crystal  system  method  remark  result
single oxygen vacancy with an added NH unit near the amorphous SiO$_2$/amorphous InGaZnO$_4$ heterointerface  0.7 angstroms inside the InGaZnO$_4$ (amorphous) from interface 2  TASK  one site in one model; the glass itself may hold the carrier; the same calculation in HSE06 missed its lab check  (+2/0) charge transition level above the a-InGaZnO$_4$ VBM 0.17 eV
an O vacancy with added SH near the interface of amorphous Al2O3 on amorphous InGaZnO4  0.6 Å into the amorphous Al2O3 from interface 1  r2SCAN meta-GGA  one site in one model; a metastable level in HSE06; the glass itself may hold the carrier; the passivant doesn't stay bonded at the defect; the defect moves or rebonds away from this site; includes a wider rearrangement of the stack; an unsure charge correction; its depth differs with its charge; the same calculation in HSE06 missed its lab check  (+5/+4) charge transition level above the a-InGaZnO$_4$ VBM 0.68 eV